Calculated properties

* monoclinic BiSbTe₃ in P2/m, substitutional strontium on the antimony site (SrSb), atomically ordered alloy, growth limit most favourable to defect formation, strontium and antimony chemical potentials of -4.04 and -0.33 eV, respectively, measured from the elements: r2SCAN+rVV10 with HSE06 band edges + a hydrogenic model with r2SCAN's band mass (remark: an unsure finite-size correction; not checked against measurements) energy of formation for net charge 0 with the electron chemical potential at the VBM 0.73 eV
* tetragonal ZrSiO₄ in I4₁/amd, substitutional carbon on the silicon site (CSi), optimal growth conditions for doping, C at -1.89 eV and Si at -7.11 eV on a chemical-potential scale where the pure elements are 0: r2SCAN with HSE06 band edges + a polaron self-interaction correction (remark: not checked against measurements) energy of formation for net charge +1 with the electron chemical potential at the VBM -0.20 eV